Zn ad-cluster of 5 atoms on Cu(111), most stable horizontal arrangement / r2SCAN+rVV10 / shortest Zn-Zn distance within the cluster 2.57 Å / shortest distance to a surface Cu atom 2.41 Å / net Bader charge on the cluster 0.54 e / net Hirshfeld spin moment on the cluster 0.0 μB / adhesion energy against the free cluster frozen in this shape (positive if bound) 7.30 eV